Computed values

## BaC2 (barium acetylide) (space group C2/c, monoclinic), Y incorporated on the Ba sublattice (Y_Ba), 1 out of 8
HSE results
remark: doubtful: the cell isn't fully relaxed
calculated widest gap near the Fermi level: 2.987 eV
calculated gap between filled and empty levels: 0.000 eV